First-principles data

When F11Pd2Y in I4/mcm, tetragonal is calculated with r2SCAN shifted to the HSE06 gap, the ordinary index no at 589 nm (E ⊥ c) is 1.89 and the refractive index at 589 nm for light polarized along c is 1.77.

When ClMoNdO4 in Pbam, orthorhombic is calculated with r2SCAN shifted to the HSE06 gap, the n (E ∥ a, λ = 589 nm) is 2.01, the b-axis refractive index at 589 nm is 2.01 and the refractive index at 589 nm for light polarized along c is 1.88.

We ran r2SCAN+U shifted to the HSE06 gap on Mn2O4V in Cm, monoclinic and found that its index of refraction at 589 nm almost perpendicular to the ab-plane is 1.96, its refractive index at 589 nm in a direction 8° from the a axis is 2.31 and its b-axis refractive index at 589 nm is 2.53.

When ZnMn4O8 in R-3m is calculated with r2SCAN+U shifted to the HSE06 gap, the ordinary index no at 589 nm (E ⊥ c) is 2.87 and the refractive index at 589 nm for light polarized along c is 2.14.

When LaEuCuO4 in I4mm is calculated with r2SCAN shifted to the HSE06 gap, the ordinary index no at 589 nm (E ⊥ c) is 2.60 and the refractive index at 589 nm for light polarized along c is 2.09.

We ran r2SCAN shifted to the HSE06 gap on CuScSe2 in C2/m, monoclinic and found that its b-axis refractive index at 589 nm is 3.80, its refractive index at 589 nm in a direction 18° from the a axis is 3.82 and its refractive index n for 589 nm light polarised at 45° to the c axis is 4.00.

When CoNbS3Tl in P21/m, monoclinic is calculated with r2SCAN shifted to the HSE06 gap, the refractive index at 589 nm in a direction 10° from the a axis is 3.26, the b-axis refractive index at 589 nm is 3.74 and the index of refraction at 589 nm almost perpendicular to the ab-plane is 4.03.

When K2O8P2Pa in P-3, trigonal is calculated with r2SCAN shifted to the HSE06 gap, the ordinary index no at 589 nm (E ⊥ c) is 1.58 and the refractive index at 589 nm for light polarized along c is 1.59.

We ran r2SCAN+U shifted to the HSE06 gap on BiFeO5Zn in P21/c, monoclinic and found that its refractive index at 589 nm nearly normal to the bc plane is 2.30, its refractive index n for 589 nm light polarised at 7° to the c axis is 2.40 and its b-axis refractive index at 589 nm is 2.52.

When Ba2CaSe3 in P-3m1 is calculated with r2SCAN+rVV10 shifted to the HSE06 gap, the ordinary index no at 589 nm (E ⊥ c) is 2.34 and the refractive index at 589 nm for light polarized along c is 2.36.

When O4SeV in P21/c, monoclinic is calculated with r2SCAN+U shifted to the HSE06 gap, the refractive index n for 589 nm light polarised at 38° to the c axis is 2.01, the b-axis refractive index at 589 nm is 2.04 and the refractive index at 589 nm in a direction 29° from the a axis is 2.16.

When C5H10F2N2 in C2/c, monoclinic is calculated with r2SCAN+rVV10 shifted to the HSE06 gap, the refractive index at 589 nm in a direction 36° from the a axis is 1.54, the b-axis refractive index at 589 nm is 1.57 and the refractive index n for 589 nm light polarised at 43° to the c axis is 1.57.